Calculated properties

When cubic KMgF₃(110)/cubic ScF₃(110), lattice match 2 is calculated with r²SCAN+rVV10 with HSE06 band edges, the band offset VBM(KMgF₃) − VBM(ScF₃) is 0.816 eV and the band offset CBM(KMgF₃) − CBM(ScF₃) is 1.82 eV.
When Ta on Cd2SeTe(001) is calculated with r2SCAN meta-GGA, the specific interfacial energy is 0.328 J/m2.
We ran r²SCAN+rVV10 on P-3m1 MgBr2(0001) on Fm-3m BaS(100) and found that its work of interfacial separation is 0.234 J/m2, its shortest distance across the interface is 3.75 Å and its interface dipole Δ is -0.178 eV.
When hexagonal W₄Mn₃Fe₅ (space group P6̄m2) is calculated with r2SCAN meta-GGA, the density is 12.82 g/cm^3, the formation energy ΔE_cp relative to the most competing phases is 140 meV per atom, the cohesive energy per atom is 5.27 eV/atom and the total DOS at the Fermi energy is 0.72 per eV per atom.